DFT results

At the r2SCAN ΔSCF on r2SCAN+rVV10 geometries level, a surface Rh atom (bonded to 9 Rh, and to C and Al of the adsorbate; 0.2 Å above the adsorbate-free surface's top heavy atom) beside intact adsorbed AlMe2(OiPr) on pristine rhodium (111) substrate (θ = 1.01 nm⁻²) (remark: its lab check passed, but had no case like this; partly dissociated, with a bond stretched by over 18%; at best metastable, as a reacted form is lower) shows a core-level Rh 3d5/2 binding energy (from the Fermi level, calibrated to one measured line) of 307.19 eV, a core-level Rh 3d5/2 binding-energy shift (relative to the substrate's own line) of -0.02 eV, an initial-state part of the Rh 3d5/2 shift (relative to the substrate's own line) of -0.33 eV and a final-state (screening) part of the Rh 3d5/2 shift (relative to the substrate's own line) of 0.31 eV.